Computed values

LiInHf<sub>2</sub>O<sub>6</sub> (space group R3) (uniaxial strain ε = -1% along [0001]) was studied in DFT-PBEsol, where its volume per atom equals 12 Å^3/atom.

Zn<sub>4</sub>ZrGeSi<sub>2</sub>N<sub>8</sub> (space group P1) was studied in DFT-PBE, where its volume per atom equals 12 Å^3/atom.